Computed values

According to anisotropic Eliashberg theory in r²SCAN, B$_4$CaMg in P6/mmm (spin-orbit: if heavy) has a T$_c$ (anisotropic Eliashberg, r2SCAN, any SOC correction included) of 51.3 K.

At the revTPSS level, Ag$_2$AlInTe$_4$ in I$\bar{4}$ shows a ρ of 5.62 g/cc.